* β-silicon nitride, Os on the Si site, charge -1, spin 1/2, about Cs symmetry, nucleus: Os with 5 N at 1.89 to 2.46 Å, part of the defect and with the most spin: PBEsol on HSE06 geometries (remark: transition-metal guests' couplings missed their lab check; much of the isotropic part may be the PAW potential's error; the PAW potential made test molecules' isotropic parts too large; the orbital term is left out, and may be large; the isotropic part lacks core polarization) isotropic ¹⁸⁹Os hyperfine coupling a -59.5 MHz